Calculated properties

Calculations on Au2Mg3Zn [P4/mmm, tetragonal] with r2SCAN meta-GGA yield a bulk resistivity × MFP, c direction of 11.37 10⁻¹⁶ Ω m².